| crystal | case | method | remark | transition level above valence band of amorphous Si3N4 (-1/-2) [eV] |
|---|---|---|---|---|
| N vacancy near the interface of SiO2 on Si3N4 (model 2) | 2.2 Å from interface 2 in a-Si<sub>3</sub>N<sub>4</sub>, coordinated by 3 Si | DFT-r2SCAN | one site in one model; one charge is only metastable; the glass itself may hold the carrier; the same calculation in HSE06 missed its lab check | 3.77 |